formula  symmetry  method  remark  energy relative to the Pm-3m structure [meV/atom]
bcc Sb  -  PET-OMat-S (machine-learned potential)  -  203.6
NaNbO3  Pm, #6  DFT-PBE  doubtful: it includes the strain energy of another functional's geometry  -9.24